Simulation summary

Compound	Space group	Case	Method	Result
BaMgH$_{4}$ (001) surface	Cmcm	terminated by a half layer of H over BaMgH, from the bulk band edges	HSE06	electron affinity χ 1.62 eV
Bi$_{4}$SiTe$_{7}$ (0001) surface	P$\bar{3}$m1	terminated by Te over Bi and Te	r2SCAN+rVV10	average surface energy of the two slab faces 0.16 J m⁻²; cleavage energy per unit area 19.7 meV Å⁻²; mean surface stress (f$_{xx}$ + f$_{yy}$)/2 (tension positive) 0.2 N/m